Simulation summary

| formula | symmetry | system | functional | volume [Å³/atom] |
|---|---|---|---|---|
| hexagonal Lu3NiGa2Ge3 | P-62m | - | PET-OMat-S (machine-learned potential) | 18.7 |
| orthorhombic LaYNi2Ge4 | Amm2 | -0.75% isotropic strain within the (001) plane | PBEsol | 17.9 |